DFT results

bare Ru(0001), dicarbonyl(cyclopentadienyl)cobalt adsorbed on a full inhibitor layer of aniline (bound by aniline → C6H6N* + ½ H2; 1.9 per nm²), 1.57 nm² cell; transition-state theory on optB88-vdW//r²SCAN+rVV10 (remark: not checked against measurements; with estimated vibrations); activation energy for molecular desorption from the Arrhenius equation at 250 °C: 2.59 eV; log10(k_des/s⁻¹) for molecular desorption at 150 °C: -12.2; log10(k_des/s⁻¹) for molecular desorption at 250 °C: -6.3; log10(k_des/s⁻¹) for molecular desorption at 350 °C: -2.3
bare Cu(111), RuO4 adsorbed on a full inhibitor layer of 2,2,6,6-tetramethyl-3,5-heptanedione (enol) (bound by Hthd → C11H19O2* + ½ H2; 1.3 per nm²), less one molecule per cell,, 1.48 nm² cell; transition-state theory on r²SCAN+rVV10 (remark: not checked against measurements; a better pose may have been missed; the inhibitors move aside, over an unknown barrier; with estimated vibrations); activation energy for molecular desorption from the Arrhenius equation at 250 °C: 3.92 eV; log10 of the frequency factor for molecular desorption in s⁻¹ at 250 °C: 17.0; log10(k_des/s⁻¹) for molecular desorption at 150 °C: -29.7; log10(k_des/s⁻¹) for molecular desorption at 250 °C: -20.7; log10(k_des/s⁻¹) for molecular desorption at 350 °C: -14.7